Simulation summary

| compound | space group | case | functional | remark | result |
|---|---|---|---|---|---|
| rhombohedral bismuth | - | +1.5% uniaxial strain along [11-20] | r²SCAN+rVV10 | doubtful: the k-mesh, or the interpolation on it, may be too coarse | average DOS within approximately ±0.2 eV of the Fermi level 0.077 states/eV per atom |
| PbGe9 | I-4m2 | +0.5% biaxial strain in the (100) plane | DFT-LDA | - | average DOS within approximately ±0.2 eV of the Fermi level 0.088 states/eV per atom |
| CuFe2Sc3 | P4/mmm, tetragonal | - | r2SCAN meta-GGA | - | average DOS within approximately ±0.2 eV of the Fermi level 0.513 states/eV per atom |
| Zn4Mn2Sc | I4/mmm, tetragonal | - | DFT (PBEsol) | not the ground state | average DOS within approximately ±0.2 eV of the Fermi level 0.786 states/eV per atom; spin polarization P close to the Fermi level -17.44 %; VRH shear modulus G 59.16 GPa; E_VRH 145.4 GPa; C11 178.9 GPa; C12 77.89 GPa |
| OsTa2 | P-3m1, trigonal | - | r2SCAN meta-GGA | - | average DOS within approximately ±0.2 eV of the Fermi level 0.594 states/eV per atom; Fermi velocity averaged over the Fermi surface 5.470 10⁵ m/s |
| PtVSe3Te | Cm, monoclinic | +2% biaxial strain in the (100) plane | rev-vdW-DF2 | doubtful: the average over energy may be far from the value at the Fermi level itself, and can even change the other way | average DOS within approximately ±0.2 eV of the Fermi level 0.447 states/eV per atom; spin polarization P close to the Fermi level 47.00 % |
| Tl2PdIr2FeTi2 | P-4m2, tetragonal | - | HSE06 hybrid DFT | - | average DOS within approximately ±0.2 eV of the Fermi level 0.398 states/eV per atom; VRH shear modulus G 77.13 GPa; E_VRH 204.1 GPa; C11 263.7 GPa; C12 135.4 GPa; C13 166.1 GPa |
| Zn2CuPdCa4 | P-6m2, hexagonal | - | BEEF-vdW | - | average DOS within approximately ±0.2 eV of the Fermi level 0.699 states/eV per atom |
| Ca2N2Br | C2/c, monoclinic | +0.5% biaxial strain in the (010) plane | DFT-LDA | doubtful: the average over energy may be far from the value at the Fermi level itself, and can even change the other way | average DOS within approximately ±0.2 eV of the Fermi level 0.421 states/eV per atom |
| Cu4BaP2 | R-3m, rhombohedral | -1% biaxial strain in the (0001) plane | r2SCAN meta-GGA | - | average DOS within approximately ±0.2 eV of the Fermi level 0.247 states/eV per atom; strain-induced change in total energy 2.302 meV atom⁻¹; direction-averaged in-plane stress σip (positive for tension) -2.141 GPa |
| CuZn7 | Fmmm, orthorhombic | -4.5% biaxial strain in the (010) plane | r²SCAN+D3(BJ) | doubtful: the k-mesh, or the interpolation on it, may be too coarse | average DOS within approximately ±0.2 eV of the Fermi level 0.253 states/eV per atom |
| IrRuLaAsP | C222, orthorhombic | - | MS-PBEl | - | average DOS within approximately ±0.2 eV of the Fermi level 0.412 states/eV per atom |
| Ru3Ir | C2/m, monoclinic | - | DFT (PBEsol) | - | average DOS within approximately ±0.2 eV of the Fermi level 0.952 states/eV per atom; Fermi velocity averaged over the Fermi surface 6.344 10⁵ m/s |
| CuCoTi | Cmcm, orthorhombic | - | r2SCAN meta-GGA | - | average DOS within approximately ±0.2 eV of the Fermi level 0.390 states/eV per atom |
| AlPt2Si | P2_1/m, monoclinic | - | r²SCAN-L | - | average DOS within approximately ±0.2 eV of the Fermi level 0.219 states/eV per atom |
| HgGeSe | P3m1, trigonal | - | rev-vdW-DF2 | - | average DOS within approximately ±0.2 eV of the Fermi level 0.144 states/eV per atom; VRH shear modulus G 7.10 GPa; E_VRH 18.94 GPa; C11 36.60 GPa; C12 6.72 GPa; C13 17.31 GPa |
| Ga2Ni2Sr | I4/mmm, tetragonal | - | OFR2 | - | average DOS within approximately ±0.2 eV of the Fermi level 0.729 states/eV per atom |
| Ta2Sn | P63/mmc | - | r2SCAN meta-GGA | - | average DOS within approximately ±0.2 eV of the Fermi level 0.749 states/eV per atom |
| Au6LiCoMn | Cm, monoclinic | - | r²SCAN+rVV10 | - | average DOS within approximately ±0.2 eV of the Fermi level 0.330 states/eV per atom; spin polarization P close to the Fermi level -21.95 %; maximum spin magnetic moment on a single atom 4.351 Bohr magnetons |
| W2NiCoP4 | P-3m1, trigonal | - | DFT (PBEsol) | - | average DOS within approximately ±0.2 eV of the Fermi level 0.317 states/eV per atom |
| rock-salt cadmium selenide | - | +1.5% uniaxial strain along [001], other dimensions held | DFT (PBEsol) | - | average DOS within approximately ±0.2 eV of the Fermi level 0.309 states/eV per atom; Fermi velocity averaged over the Fermi surface 4.187 10⁵ m/s; strain-induced change in total energy 1.550 meV atom⁻¹; tension-positive uniaxial stress 1.674 GPa |
| Co2Ag2In3Sb3 | P3m1, trigonal | -3.6% uniaxial strain along [1-100], other dimensions held | HSEsol+SOC | - | average DOS within approximately ±0.2 eV of the Fermi level 0.339 states/eV per atom; strain-induced change in total energy 10.84 meV atom⁻¹; tension-positive uniaxial stress -4.941 GPa |
| alpha-tantalum hemicarbide | P-3m1, trigonal | -4.5% biaxial strain in the (10-10) plane | SCAN | - | average DOS within approximately ±0.2 eV of the Fermi level 0.209 states/eV per atom |
| Re3TaTi | Fmm2, orthorhombic | at 20 GPa | AM05 | - | average DOS within approximately ±0.2 eV of the Fermi level 0.595 states/eV per atom |